formula, space group, system, method, remark, result
zircon-type HfSiO4, -, "Bi_{Hf} center, charge 0, spin 1/2, about D2d symmetry, nucleus: O with 1 Si at 1.62 Å and 2 Hf at 2.09 to 2.29 Å, 4.57 Å from the atom with the most spin, mean of 4 alike", DD-PBE0 on HSE06 geometries, "the sign means little, as η is near 1", eQV_zz/h at the ¹⁷O nucleus -2.87 MHz
monoclinic HfO2, P2_1/c, "Br_{O} center, charge +2, spin 1/2, on the O site with 3 Hf at a mean 2.08 Å, about C1 symmetry, nucleus: O with 4 Hf at 2.17 to 2.28 Å, 4.89 Å from the atom with the most spin", r²SCAN on HSE06 geometries, this charge is never the stable one, eQV_zz/h at the ¹⁷O nucleus -0.64 MHz; N↑ − N↓ in the atom's Voronoi cell 0.033 electrons
alpha-Al2O3, -, "Ga_{Al}–Va_{O} pair, charge +1, spin 1/2, about C1 symmetry, nucleus: O with 3 Al at 1.86 to 1.97 Å and 1 Ga at 1.90 Å, 1.9 Å from the atom with the most spin", DD-PBE0 on HSE06 geometries, "this charge is never the stable one; the sign means little, as η is near 1", eQV_zz/h at the ¹⁷O nucleus 2.71 MHz
monoclinic ZrO2, P2_1/c, "Ca_{Zr}–Ti_{Zr} pair, charge -1, spin 1/2, about C1 symmetry, nucleus: O with 3 Zr at 2.06 to 2.15 Å, 2.74 Å from the atom with the most spin", r²SCAN on HSE06 geometries, this charge is never the stable one, eQV_zz/h at the ¹⁷O nucleus -0.43 MHz; N↑ − N↓ in the atom's Voronoi cell 0.025 electrons
HfZrO4, Pc, "Al_{Zr}–Y_{Zr} pair, polar orthorhombic phase, Hf and Zr in alternate (001) planes, charge -1, spin 1/2, about C1 symmetry, nucleus: O with 1 Hf at 2.05 Å, 1 Zr at 2.12 Å and 1 Y at 2.14 Å, 2.93 Å from the atom with the most spin", r²SCAN on HSE06 geometries, this charge is never the stable one, eQV_zz/h at the ¹⁷O nucleus 1.52 MHz; N↑ − N↓ in the atom's Voronoi cell 0.027 electrons
cubic Y2O3, -, "Co_{Y} center, charge +2, spin 3, on the Y site with 6 O at a mean 2.28 Å, about C1 symmetry, nucleus: O with 3 Y at 2.25 to 2.35 Å, 2.85 Å from the atom with the most spin", r²SCAN on HSE06 geometries, "a lower, rearranged state exists", eQV_zz/h at the ¹⁷O nucleus -12.9 MHz; N↑ − N↓ in the atom's Voronoi cell 0.733 electrons
beta-Ga2O3, C2/m, "Ca on Ga's site next to a vacancy of O, charge +2, spin 1/2, on the Ga site with 4 O at a mean 1.84 Å and the O site with 3 Ga at a mean 1.91 Å, about C1 symmetry, nucleus: O with 3 Ga at 1.85 to 1.99 Å, 2.58 Å from the atom with the most spin", r²SCAN on HSE06 geometries, -, eQV_zz/h at the ¹⁷O nucleus 2.78 MHz; N↑ − N↓ in the atom's Voronoi cell 0.153 electrons